Compound & System & Functional & Remark & Thermodynamic threshold (T = 0 K) [eV] \\
\hline
the gas-phase dissociative ionization e⁻ + AsCl2(OiPr) → AsCl(OiPr) + Cl⁺ + 2 e⁻ & - & PBE0-D3(BJ)//ωB97X-D3(BJ) & not checked against measurements & 16.37 \\
gas-phase dissociative electron attachment e⁻ + Sc(NMe2)3 → Sc(NMe2)2⁻ + NMe2 & - & PBE0-D3(BJ)//ωB97X-D3(BJ) & not checked against measurements & 3.08 \\
gas-phase ion-pair formation e⁻ + Pd(OH)(dmap) → Pd(OH)⁻ + dmap⁺ (rearranged) + e⁻ & dmap: 1-dimethylamino-2-propoxo & PBE0-D3(BJ)//ωB97X-D3(BJ) & not checked against measurements & 6.16 \\
gas-phase dissociative electron attachment e⁻ + TiEt4 → TiEt3 + C2H5⁻ & - & ωB97M-V//ωB97X-D3(BJ) & not checked against measurements & 2.74 \\